According to DFT-PBEsol, cubic perovskite F3KNi (-0.75% biaxial strain in the (001) plane) (remark: not the ground state) has a calculated band gap of 0.5 eV. In experiments on unstrained F3KNi (cubic perovskite, Pm-3m), the band gap is 6.2 eV (approximate value).
According to DFT-r2SCAN, κ-AlCFe3 (+1.5% uniaxial strain along [001]) has a calculated band gap of 0.0 eV.
According to DFT (LDA), wurtzite MgTe (+2% biaxial strain in the (0001) plane) has a calculated band gap of 2.2 eV. Measurements on unstrained MgTe (β, wurtzite, P63mc) find a band gap of 3.49 eV (direct).
According to PBE0, zinc blende GeSi has a calculated band gap of 1.8 eV. Experiment gives Si0.5Ge0.5 (alloy, amorphous) an optical gap of 1.45 eV (film, hydrogenated a-Si,Ge:H, about 50 at.% Ge, glow discharge, Tauc plot).